Simulation summary

| compound | symmetry | case | method | remark | result |
|---|---|---|---|---|---|
| ordered LaTe0.5Se0.25S0.25 | P2/m, #10 | neutral lanthanum-site vacancy (VLa) (next to 1 S, 2 Se and 3 Te), 32-atom cell | HISS | - | density of states within about 0.4 eV of the Fermi energy 0.352 states/eV per atom |
| SnTaHfSe6 | Cm, #8 | neutral selenium-site vacancy (VSe) (next to 2 Hf and 1 Ta), 27-atom cell | HSE06+D3(BJ) | - | density of states within about 0.4 eV of the Fermi energy 0.177 states/eV per atom |
| α-Sr2VO4 | I4/mmm | Ca substituting for Sr, 1 in 10 | r2SCAN meta-GGA | - | density of states within about 0.4 eV of the Fermi energy 0.253 states/eV per atom; spin polarisation in the vicinity of the Fermi level 94.47 %; cell spin magnetic moment 4.997 μ_B; largest single-site spin moment (m_max) 0.993 μ_B |
| hexagonal SnMn3 | - | substitutional indium on the tin site (InSn), 1 in 6 | DFT-LDA | doubtful: the result may owe much to the strain of another method's geometry | density of states within about 0.4 eV of the Fermi energy 0.989 states/eV per atom; spin polarisation in the vicinity of the Fermi level -38.10 %; cell spin magnetic moment 58.83 μ_B; largest single-site spin moment (m_max) 3.426 μ_B |
| ordered LaAs0.5Sb0.5 | R-3m, #166 | substitutional phosphorus on the antimony site (PSb), 1 in 7 | DFT (PBEsol) | - | density of states within about 0.4 eV of the Fermi energy 0.211 states/eV per atom |
| BaGa3Si | I4mm | neutral Si vacancy, 45-atom cell | HSE06 hybrid DFT | - | density of states within about 0.4 eV of the Fermi energy 0.252 states/eV per atom |
| Zn5Ag | P-62m, #189 | neutral interstitial boron (B_i), 36-atom cell | r2SCAN meta-GGA | - | density of states within about 0.4 eV of the Fermi energy 0.205 states/eV per atom |
| Ta2Nb3V2C7 | R3m, #160 | substitutional nitrogen on the carbon site (N_C) (site 5 of 7), 14.3% N | HLE17 | - | density of states within about 0.4 eV of the Fermi energy 0.538 states/eV per atom |